Computed values

Task: estimate the BEEF-vdW result for PtAl3 (space group Cmcm).
Answer: volume 15.4 Å3/atom

Task: estimate the r²SCAN+D3(BJ) result for Ba2P (space group Fm-3m).
Answer: DOS near EF (about ±0.2 eV) 0.609 states/eV per atom, Fermi-surface average of vF 3.965 10⁵ m/s, orientationally averaged unscreened plasma frequency 2.695 eV and directionally averaged resistivity–mean free path product 30.38 10⁻¹⁶ Ω m²